First-principles data

formula, space group, case, functional, remark, result
TaGa2Al, -, "(100) film, about 8 Å thick, with In for the outermost Al", PBEsol, -, electron work function 4.46 eV
tetragonal O4 S3 Se1 Th4, I4mm, -, PBEsol, -, conduction-band effective mass 0.46 mₑ
tetragonal As1 Cu4 Sb1, P4mm, "Ge substitutional on As, 1 out of 4", AM05, -, DOS near E_F (about ±0.4 eV) 0.318 states/eV per atom
tetragonal Hf1 O8 Zr3, P-42m, "Ti substitutional on Zr (site 1 of 2), 1 out of 6", PBE, -, calculated widest DOS gap near the Fermi level E_F 3.478 eV; calculated E_gap (HOMO-LUMO) 3.478 eV
cubic Co1 Ge1, Pm-3m, -, PBE, doubtful, formation energy 0.01 eV per atom
rhombohedral Br1 Cl1 Cs2, R-3m, -, PET-OMAD-S (machine-learned potential), -, elastic stiffness coefficient c44 9.94 GPa
HgZn3S4, Cm, "(010) surface, 5.8 Å film", PBEsol, -, conduction band minimum below the vacuum level 3.92 eV
monoclinic Al1 B1 Ga1 In1 N4, Pm, -, r2SCAN, -, calculated band gap 1.81 eV